When a W atom (bonded to 6 F, and to Al of the surface) of intact adsorbed WF6 on clean (111) surface of aluminum (coverage 0.91 per nm²) is calculated with r²SCAN on r²SCAN+rVV10 geometries (remark: partly dissociated, with a bond stretched by over 18%; at best metastable, as a reacted form is lower), the Bader charge of W (ground state) is 2.12 e, the Bader charge of W (with the core hole, counting its charge) is 1.88 e, the local spin moment of W (ground state) is -0.70 μB, the local spin moment of W (with the core hole) is -1.63 μB and the adsorbate's gain of Bader electrons with the core hole (which overstates the charge transfer) is 1.14.
We ran r²SCAN on r²SCAN+rVV10 geometries on a surface W atom (bonded to 10 W, and to I of the adsorbate; level with the adsorbate-free surface's top heavy atom; one of 10 alike) beside reacted SiI4 (split into Si (on W) and 4 × I (on W)) on clean (110) surface of tungsten (coverage 0.88 per nm²) (remark: other products may be lower) and found that its Bader charge of W (ground state) is 0.09 e, its Bader charge of W (with the core hole, counting its charge) is -0.49 e and its range of the initial-state W 4f7/2 shifts over the like atoms (highest less lowest) is 0.10 eV.